DFT results

(101) face of alpha-cristobalite SiO$_{2}$ carrying 4.9 hydroxyls per square nanometre as single silanols, C atom (in a molecule with no bond to the surface; bonded to 3 H and O) of intact adsorbed Hf(MeCp)2Me(OMe), 0.61 nm⁻² coverage | r²SCAN ΔSCF on r²SCAN+rVV10 geometries (remark: its lab check passed, but had no case like this) | BE(C 1s) relative to E$_{vac}$ of the surface prior to adsorption (single-line experimental calibration) 291.57 eV
hydroxylated monoclinic HfO$_{2}$ ($\bar{1}$11) facet with 2.3 terminal OH and 2.3 μ-OH groups per nm², C atom (in C6H18HfN3O3; bonded to 2 H, N and O) of the adsorbed product of the step O-Hf(NMe2)3* + O3 → O-Hf(NMe2)2(NMeCH2-OOOH)* (earlier: Hf(NMe2)4 binds at O-H and loses NMe2 as HNMe2), 0.76 nm⁻² coverage | HSE06 ΔSCF on r²SCAN+rVV10 geometries (remark: its lab check passed, but had no case like this; the product may have lower forms) | BE(C 1s) relative to E$_{vac}$ of the surface prior to adsorption (single-line experimental calibration) 291.88 eV